First-principles data

| compound | space group | system | theory | remark | adsorption energy per Cl atom (against ½ Cl2, negative if bound, without zero-point energy) [eV] |
|---|---|---|---|---|---|
| Ir | Fm-3m, #225 | suspended (110)-oriented film, 1.09 nm in thickness,, 8 atomic layers, with 9.5 Cl atoms/nm² adsorbed in an ordered layer on the top face | RPBE on rescaled r²SCAN geometries | not checked against measurements; the adsorbed atoms are so close that they probably repel and overlap | -1.24 |
| CoSi2 | Fm-3m, #225 | suspended (100)-oriented film, 0.71 nm in thickness,, 5 atomic layers, both faces Si-terminated, with 7.1 Cl atoms/nm² adsorbed in an ordered layer on the top face | RPBE on rescaled r²SCAN geometries | not checked against measurements | -1.79 |